Formula	Case	Method	Remark	Frozen-atom removal energy (to take neutral HfBr far away with every atom frozen) [eV]
($\bar{1}$11) facet of monoclinic HfO$_{2}$ with an added HBr loading of 0.8 per nm² on the formerly bare surface	recoil ejection of HfBr from the surface, outward-normal kick to the whole HfBr group incl. shared ligands, 6 Hf-O and 2 Br-Hf bonds to the surface, Hf 2.03 Å below the highest atom, 1.31 nm² cell, 0 K	r2SCAN+rVV10 on r2SCAN geometries	not checked against measurements	24.28